Calculated properties

Calculations on In$_2$GaAl$_3$P$_6$ (Cm) (+2% uniaxial strain along [010], other dimensions held) with PBEsol yield an average nearest-neighbor distance of 2.399 Å, a shortest center-to-vertex distance in the Ga coordination polyhedron of 2.344 Å and a distance from gallium to the furthest atom in its first coordination sphere of 2.421 Å.
With PBE, we obtain for alpha-quartz germanium dioxide (P3$_1$21) (+1.5% uniaxial strain along [11-20], other dimensions held) an average nearest-neighbor distance of 1.768 Å, a shortest center-to-vertex distance in the O coordination polyhedron of 1.767 Å and a distance from oxygen to the furthest atom in its first coordination sphere of 1.772 Å.
With PBE, we obtain for Ga$_7$P$_4$Sb$_3$ (Cm) (+1.5% biaxial strain in the (001) plane, other dimensions held) an average nearest-neighbor distance of 2.465 Å, a shortest center-to-vertex distance in the Sb coordination polyhedron of 2.634 Å and a distance from antimony to the furthest atom in its first coordination sphere of 2.720 Å.
Calculations on Nb$_5$C$_6$ (P6$_3$/mcm) (on the lattice of Nb5N6) with PBE yield an average nearest-neighbor distance of 2.163 Å and a ⟨d$_{NN}$⟩ (C site, 5-fold coordination) of 2.172 Å.
Calculations on CdMg4S4Te (R3m) (+2% biaxial strain in the (0001) plane, other dimensions held) with PBE yield an average nearest-neighbor distance of 2.538 Å, a shortest center-to-vertex distance in the Te coordination polyhedron of 2.780 Å and a distance from tellurium to the furthest atom in its first coordination sphere of 2.851 Å.
With PBEsol, we obtain for RuSe$_2$ (ruthenium diselenide) (Pnnm) an average nearest-neighbor distance of 2.440 Å, a lattice parameter along the a axis of 4.846 Å, a lattice parameter b of 5.939 Å, a lattice parameter c of 3.747 Å and a ⟨d$_{NN}$⟩ (Se site, 4-fold coordination) of 2.475 Å.
With PBEsol, we obtain for CdHg$_2$ZnS$_4$ (Amm2) (+4.5% biaxial strain in the (100) plane, other dimensions held) an average nearest-neighbor distance of 2.505 Å, a shortest center-to-vertex distance in the S coordination polyhedron of 2.437 Å and a distance from sulfur to the furthest atom in its first coordination sphere of 2.657 Å.
With PBEsol, we obtain for thortveitite (scandium disilicate) (C2/m) (+2% biaxial strain in the (001) plane, other dimensions held) an average nearest-neighbor distance of 1.731 Å, a shortest center-to-vertex distance in the Si coordination polyhedron of 1.630 Å and a distance from silicon to the furthest atom in its first coordination sphere of 1.654 Å.